Within DFT-r2SCAN, Be on Si's site next to Sc on Si's site in 4H-SiC [P63mc] (4H polytype, charge -1, C1 symmetry) (remark: the structure may be metastable in r2SCAN; the structure changed as it relaxed) is found to have an average distance between the defect Be and its 3 neighbouring C atoms in a supercell of 96 lattice sites sampled at a single k-point of 1.807 Å and a net μ_spin of 0 Bohr magnetons.